{"formula": "slab model of the orthorhombic Pca21 HfO2 (101) surface (free-standing, 8 cation layers)", "case": "polar axis c, with 1 × (O replaced by N on the positive face and H⁺ added on the negative face) per 36 Å² cell", "xc": "r2SCAN+rVV10", "remark": "not checked against measurements; the bare film is only metastable; sensitive to the arrangement of H", "change in ionisation energy from the bare film (from the bulk band edge, mean of both faces) [eV]": -0.32}
{"formula": "slab model of the orthorhombic Pca21 Hf0.5Zr0.5O2 (011) surface (free-standing, 4 cation layers)", "case": "polar axis c, Hf and Zr in alternate planes, with 3 H2O taken up on each face and 1 × (H⁺ taken off on the positive face and H⁺ added on the negative face) per 37 Å² cell", "xc": "r2SCAN+rVV10", "remark": "not checked against measurements; the bare film is only metastable; some molecules are loosely bound and turn easily; sensitive to the arrangement of H", "change in ionisation energy from the bare film (from the bulk band edge, mean of both faces) [eV]": 0.24}